compound; space group; system; method; remark; result
WRuCu2Al6; Amm2; (010) surface, 8.5 Å film; SOGGA; -; work function 4.48 eV
BaInRh2 (11-20); R-3m; t_film = 4.6 Å; HSE06; -; work function 3.53 eV
Se8Sn2TaZr; P2/m; 2D sheet, 1 ML; r2SCAN+D3(BJ); doubtful; work function 5.53 eV
As2Ba3Ir3NiRu2Sb4; C2; -; PBEsol; -; formation energy -0.51 eV/atom
Au2BiY2; P4/mbm; -; r2SCAN+rVV10; -; density of states within about 0.2 eV of the Fermi level 0.486 states/eV per atom
RhRu5 (10-10); R32; t_film = 6.7 Å; PET-OMat-S (machine-learned potential); -; surface energy 3.14 J/m2
GeSi5; P-6m2; V_Si^{0} (site 5 of 5), 48 atoms per supercell; HSE06; doubtful: the cell, or its vacuum, may be too small for this result; "mean outward shift of the defect site's first shell of neighbours 0.199 Å; largest shift of a host atom 0.864 Å"
Hf2Se8TaTi; C2/m; Sb_Se (next to 1 Hf and 2 Ta), 1/24 substitution; rVV10; -; density of states within about 0.4 eV of the Fermi level 0.385 states/eV per atom